{"formula": "Na5Ho4Si4O16F", "sg": "I-4", "xc": "r2SCAN", "frequency of the highest polar LO mode [cm⁻¹]": 1040}
{"formula": "Ca2YSbO6", "sg": "Pc, No. 7", "xc": "r2SCAN", "frequency of the highest polar LO mode [cm⁻¹]": 715}